First-principles data

DFT (r2SCAN) run on CrRh₈ in I4/mmm, #139, (100)-oriented surface, 8.0 Å film finished: nearest-neighbor distance averaged over all atoms = 2.552 angstrom, slab thickness between the outermost nuclei = 6.514 angstrom, separation of the closest pair of atoms = 2.504 angstrom
DFT (PBEsol) run on RuIn₃, thin (100)-oriented layer, about 7 Å thick, with Ga for the outermost In finished: nearest-neighbor distance averaged over all atoms = 2.533 angstrom, thickness excluding van der Waals radii = 5.729 angstrom, distance from a substituent to the closest unsubstituted atom of the slab = 2.368 angstrom
DFT (r2SCAN) run on orthorhombic perovskite lutetium cobaltite, (100)-oriented surface, 10.8 Å film finished: nearest-neighbor distance averaged over all atoms = 1.940 angstrom, slab thickness between the outermost nuclei = 9.956 angstrom, separation of the closest pair of atoms = 1.829 angstrom
DFT (r2SCAN) run on Sc₄GaC₂Bi in P6̄m2, #187, (112̄0)-oriented surface, 8.4 Å film finished: nearest-neighbor distance averaged over all atoms = 2.338 angstrom, slab thickness between the outermost nuclei = 6.978 angstrom, separation of the closest pair of atoms = 2.135 angstrom